Calculated properties

Within HSE06-D3(BJ)//r2SCAN+rVV10, the reaction In* + 3 F* + 2 CO(g) → In vacancy + InF3(CO)2(g) at a top In atom (originally bonded to 6 F) on InF3(01-12) surface (1.17 nm² surface cell) (remark: not checked against measurements) is found to have an overall energy of reaction per atom etched of 3.96 eV.
Within rev-vdW-DF2//r2SCAN+rVV10, the etch step (*O)3SiF + HF(g) + H2O(g) → (*O)2SiF2 + *OH + H2O(g) (HF breaking the Si-O back bond, with H2O as the proton's relay) on α-cristobalite SiO2(101) with 4.9 single Si-OH groups per nm² (1.63 nm² surface cell) (remark: r2SCAN+rVV10 missed its lab check on barriers; a better way to the gas may need less; a lower path may exist) is found to have an overall barrier including desorption (largest rise from any state to a later one) of 1.46 eV.
a peroxide O-O bond arising from self-trapping of holes (net charge +2) in InGaZnO4 glass cooled at 3 K ps⁻¹ (on atoms within a few Å of an O site at the top of the valence band, originally bonded to Ga at 1.84 Å, Ga at 1.90 Å, Zn at 1.97 Å, In at 2.22 Å) was studied in r2SCAN (remark: a learned potential made the glass; not checked against measurements, and a related check on crystals missed; one site in one model; the holes would rather be in the valence band), where its (+2/0) CTL below the CBM equals 1.56 eV and its (+2/0) CTL above the VBM equals -0.02 eV.
bilayer 3R-WS2 with stacking sequence AbA-BcB from bottom to top (stacking listed bottom to top, anions in uppercase, symmetric dual-gate doping, electronic temperature 300 K, fixed atomic positions) was studied in rev-vdW-DF2 (remark: not checked against measurements), where its share of the doped holes in layer 1 from the bottom at p2D = 3×10¹³ cm⁻² equals 0.47, its share of the doped holes in layer 2 from the bottom at p2D = 3×10¹³ cm⁻² equals 0.53, its share of the doped holes in layer 1 from the bottom at p2D = 1×10¹³ cm⁻² equals 0.47, its share of the doped holes in layer 2 from the bottom at p2D = 1×10¹³ cm⁻² equals 0.53, its share of the doped holes in layer 1 from the bottom at p2D = 0.3×10¹³ cm⁻² equals 0.46 and its share of the doped holes in layer 2 from the bottom at p2D = 0.3×10¹³ cm⁻² equals 0.54.
Within r2SCAN+rVV10, SiH3(NMe2) adsorbed on Ru(0001), with a full layer of H in fcc hollows (molecular adsorbate, areal density 0.99 nm⁻²) is found to have a Bader charge on the adsorbate (net, positive for electron loss) of 0.30 e and a ΔΦ of -1.00 eV.
MAX-phase CGaV2 was studied in r2SCAN (remark: not checked against measurements), where its squared Drude plasma frequency (ħω_p)² along a equals 20.0 eV² and its ħ²ω_p² (Drude, E ∥ c) equals 8.08 eV².
the aqueous cleavage of the Y-O bond of Y(OH)2(H2O)-OSi(OH)3 (a cluster model of a silicate of Y) by H2O2 (keeping its O-O bond) (3 further explicit waters, etchant at 1 mol/L, an alternative to the lowest path found, a path on which the metal first binds the new group) was studied in ωB97M-V/SMD//B3LYP-D4 (remark: this method missed its lab check; the metal has fewer neighbors than in many solids, so may react far more easily than its film; the metal may hold too few waters; ωB97M-V's barriers on metals are below measured ones; forms with a further bridge, which can be much lower, were left out), where its Δ‡G at 25 °C (greatest increase from the reactants or any preceding local minimum) equals 53.8 kJ mol⁻¹.
the first intermediate in the aqueous cleavage of the Si-N bond of Si(NH2)2F-N(SiH3)2 (a cluster model of silicon nitride) by water (3 further explicit waters, in pure water, associative path; at this point: adduct) was studied in ωB97M-V/SMD//B3LYP-D4, where its Wiberg bond index of the Si–N bond to the leaving group equals 0.71, its IAO partial charge of the central Si equals 1.79 e, its leaving N atom charge (IAO) equals -1.33 e and its Wiberg bond order of the new Si–O bond equals 0.28.
H atom transfer from adsorbed CH3CH(CH3)CH3 to the Al-terminated RuAl(100) surface, leaving CH3C(CH3)CH3* was studied in harmonic transition-state theory on rev-vdW-DF2 (remark: this method missed its lab check on barriers), where its log₁₀ of the forward rate constant kf (s⁻¹) at 200 °C equals -3.2, its log₁₀ of the forward rate constant kf (s⁻¹) at 300 °C equals -0.6, its log₁₀ of the forward rate constant kf (s⁻¹) at 400 °C equals 1.3, its log10 of the site-normalized backward rate constant in s⁻¹ at unit coverages, 300 °C equals 0.8 and its log10 γ at 300 °C, γ = reaction probability per gas-surface collision equals -12.7.
HBr on the hydroxylated (111) surface of cubic bixbyite Y2O3, 3.1 bridging OH nm⁻² (molecular adsorbate, areal density 0.52 nm⁻²) was studied in r2SCAN+rVV10 (remark: not checked against measurements; at best metastable, as a reacted form is lower in r2SCAN+rVV10), where its adsorption energy, defined as E(adsorbate/surface) − E(surface) − E(free adsorbate) equals -0.42 eV.
the aqueous ligand substitution [Hf(OH)4(H2O)2] + H3PO4 → [Hf(HPO4)(OH)2(H2O)3] + H2O (ligand, in any protonation state: phosphate) was studied in ωB97M-V/SMD//B3LYP-D4 with 12 explicit outer waters (remark: not checked against measurements, and ωB97M-V/SMD's mean absolute error on binding constants is 1.8 log units), where its logarithm of the equilibrium constant (log_10 K) at 25 °C equals 9.5 and its standard reaction Gibbs energy at 25 °C equals -54.1 kJ mol⁻¹.
Interstitial zirconium (Zr_{i}) diffusion in monoclinic HfO2 (path: the lowest for long-range travel along one line, charge +4) was studied in r2SCAN (remark: a rival form or path lies close; not checked against measurements), where its diffusion barrier at -1.5% volume change under isotropic (hydrostatic) strain equals 2.520 eV, its diffusion barrier at +1.5% volume change under isotropic (hydrostatic) strain equals 2.204 eV, its hopping barrier for (001) biaxial strain of -2% equals 2.211 eV, its hopping barrier for (001) biaxial strain of +2% equals 2.431 eV, its activation energy for migration with uniaxial stress along [100] giving -1% strain equals 2.425 eV and its activation energy for migration with uniaxial stress along [100] giving +1% strain equals 2.263 eV.